Crystal; Case; Functional; Remark; Result
interstitial F in amorphous In-Ga-Zn oxide (In:Ga:Zn = 5:1:6); at a site where it rests at charge -1 as a fluoride ion, with F bonded to Zn at 1.98 Å, In at 2.14 Å, Zn at 2.29 Å, Fermi level at the conduction band minimum, against ½F2; r²SCAN; "a learned potential made the glass; not checked against measurements; one site in one model"; defect formation energy, q = -1 -3.30 eV
NH2/NH-terminated amorphous Si3N4 (4.3 NH2/nm², 4.3 NH/nm²); reaction PhCOOH → C7H5O2* + H* (PhCOOH = benzoic acid), 1.16 nm² surface unit cell, gas-phase pressure of 10 Pa; transition-state theory on HSE06-D3(BJ)//r²SCAN+rVV10; "r2SCAN+rVV10 missed its lab check on sticking probabilities; its edge-sharing tetrahedra may be unusually reactive; no saddle was found; one patch of a glass that a learned potential made; the product can fall back, so it assumes a further step that takes 1 s; the slab has a lower form"; "base-10 logarithm of the per-site net rate in s⁻¹ at 150 °C, assuming no competing reactions 1.6; base-10 logarithm of the per-site net rate in s⁻¹ at 250 °C, assuming no competing reactions -1.5; base-10 logarithm of the per-site net rate in s⁻¹ at 350 °C, assuming no competing reactions -3.5; base-10 logarithm of the per-site net rate in s⁻¹ at 450 °C, assuming no competing reactions -5.0"